Computed values

KNaRu2O6 (space group C2/c, no. 15), Ba_K, 1 in 4 | r²SCAN+D3(BJ) (remark: not the ground state) | substitution energy: -2.28 eV
ScCuSnS3 (space group Cmc21, no. 36), V_S^× (next to 1 Cu, 2 Sc and 1 Sn), 36-atom cell, from the pure elements | GAM (remark: doubtful: it includes the strain energy of another functional's geometry) | E_form: 2.12 eV
MnFe5Ni4 (space group P4/mmm, no. 123), Co_Ni (next to 4 Fe, 4 Mn and 4 Ni), 12.5% Co | GGA-PBEsol | lattice parameter a: 2.436 Å | c-axis lattice parameter: 18.04 Å | ⟨d⟩ from the doped site to its 12 NNs: 2.444 Å | relative change in volume per atom: -0.444 %
BaPtGe3 (space group I4mm, no. 107) | HSE | density of states within about 0.4 eV of the Fermi energy: 0.287 states/eV per atom